Computed values

With r2SCAN, we obtain for a Zr3TiN4(01-15) slab (R-3m, #166) a surface energy of 1.89 J/m2.
With r2SCAN, we obtain for a Mn5SiB2(213) slab (I4/mcm, #140) a surface energy of 2.32 J/m2.
Calculations on a TlGaSi2O6(100) slab (P1, #1) with r2SCAN (remark: may be polar) yield a surface energy of 0.97 J/m2.
With r2SCAN, we obtain for the (110) surface of Si2ON2 (Pbcn) a surface energy of 2.01 J/m2.
Calculations on a V2GaC(0001) slab (P63/mmc, #194) with r2SCAN yield a surface energy of 2.47 J/m2.
Calculations on a CuPt-ordered Ga2AsP(01-15) slab (R3m, #160) with r2SCAN (remark: may be polar) yield a surface energy of 1.05 J/m2.
With r2SCAN, we obtain for a Sc4Ti3O12(01-1) slab (P-1, #2) a surface energy of 0.94 J/m2.
Calculations on the (010) surface of magnesium metaniobate (MgNb2O6) (Pbcn, #60) with r2SCAN yield a surface energy of 1.05 J/m2.
Calculations on the (01-12) surface of Sn3SbAs2 (P-3m1) with r2SCAN+rVV10 yield a surface energy of 0.50 J/m2.
Calculations on an Y2TeO6(30-32) slab (P321, #150) with r2SCAN (remark: perhaps lowered by a distortion) yield a surface energy of 1.27 J/m2.
Calculations on a WOF6(021) slab (Cm, #8) with r2SCAN+U+rVV10 yield a surface energy of 0.09 J/m2.
Calculations on an AgZnPS4(101) slab (I-4, #82) with r2SCAN+rVV10 yield a surface energy of 0.43 J/m2.
Calculations on the (110) surface of indium orthotantalate (InTaO4) (I41md, #109) with r2SCAN yield a surface energy of 1.14 J/m2.
Calculations on a GeSiB38As38(10-11) slab (P3, #143) with r2SCAN (remark: may be polar) yield a surface energy of 1.70 J/m2.
Calculations on a Li2BaSiSe4(110) slab (I-42m, #121) with r2SCAN+rVV10 yield a surface energy of 0.55 J/m2.
Calculations on a BaAg4Cd(30-31) slab (P-6m2, #187) with r2SCAN yield a surface energy of 0.72 J/m2.
With r2SCAN, we obtain for a Zn2SnAs2Se(114) slab (I-4m2, #119) a surface energy of 0.66 J/m2.
With PBEsol, we obtain for the (116) surface of HfZrAl6 (I4mm) a surface energy of 1.73 J/m2.
Calculations on a Cu5CdSn2Te4Se4(112) slab (P-42m, #111) with PBEsol yield a surface energy of 0.39 J/m2.
Calculations on a Mg2GaSbN4(110) slab (I-4, #82) with r2SCAN (remark: may be polar) yield a surface energy of 1.97 J/m2.
Calculations on the (331) surface of aluminium nitride (AlN) (F-43m, #216) with r2SCAN (remark: may be polar) yield a surface energy of 3.30 J/m2.
Calculations on a TlBiTi2O6(10-14) slab (R3m, #160) with r2SCAN yield a surface energy of 0.65 J/m2.
Calculations on a Sr7Ag3(0001) slab (P63mc, #186) with r2SCAN yield a surface energy of 0.49 J/m2.
Calculations on a Zn4B6O12Se(110) slab (I-43m, #217) with r2SCAN (remark: may be polar) yield a surface energy of 1.45 J/m2.
Calculations on the (111) surface of TaON (Pca21) with r2SCAN yield a surface energy of 1.51 J/m2.
With r2SCAN, we obtain for a Hf2Al3(011) slab (Fdd2, #43) a surface energy of 2.09 J/m2.
Calculations on the (11-21) surface of Ta2V3Si (P63/mmc) with r2SCAN yield a surface energy of 2.73 J/m2.
With PBEsol, we obtain for a TaNiB2(113) slab (Pnma, #62) (NM calculation) a surface energy of 3.20 J/m2.
Calculations on a ZrNb2W(111) slab (Fm-3m, #225) with PBEsol yield a surface energy of 2.51 J/m2.
With r2SCAN+rVV10, we obtain for a Mg3ZnO4(100) slab (Pm-3m, #221) a surface energy of 1.21 J/m2.
Calculations on a Ba4ZnGaN4(11-1) slab (C2/m, #12) with r2SCAN+rVV10 yield a surface energy of 0.66 J/m2.
Calculations on the (310) surface of Sc3GaN (Pm-3m) with r2SCAN yield a surface energy of 1.80 J/m2.